Simulation summary

Ge(111) surface with F termination, reaction H2(g) + F* → H* + HF(g) (exchange with a surface group; the two bonds swap partners) at a surface Ge atom, 1.25 nm² cell | r2SCAN+rVV10 | H-Ge distance at the transition state (a bond that the reaction forms) 1.83 Å | H-F distance at the transition state (a bond that the reaction forms) 1.33 Å | H-H distance at the transition state (a bond that the reaction breaks) 0.91 Å | Ge-F distance at the transition state (a bond that the reaction breaks) 2.08 Å | lower bound on the transition state's imaginary frequency 1072 cm-1
otherwise adsorbate-free Si(001)-(2×1) capped by one monolayer of Ge, reaction SiH2* → SiH* + H* (decomposition of an adsorbed fragment; the group's H moves to a surface Ge atom that is bonded to its site) bridging neighbouring atoms of two dimers in one row (Ge and Ge), 2.36 nm² cell | r2SCAN+rVV10 (remark: the reference surface relaxed to a lower form) | H-Ge distance at the transition state (a bond that the reaction forms) 1.69 Å | Si-H distance at the transition state (a bond that the reaction breaks) 2.02 Å | lower bound on the transition state's imaginary frequency 571 cm-1
H/Si(100)-(2×1) at one H per dimer atom, reaction Si-H* + Ge2H6 → Si-GeH3* + GeH4, 1.18 nm² cell | r2SCAN+rVV10 | H-Ge distance at the transition state (a bond that the reaction forms) 1.72 Å | Ge-Si distance at the transition state (a bond that the reaction forms) 3.00 Å | Si-H distance at the transition state (a bond that the reaction breaks) 1.78 Å | Ge-Ge distance at the transition state (a bond that the reaction breaks) 2.86 Å | lower bound on the transition state's imaginary frequency 441 cm-1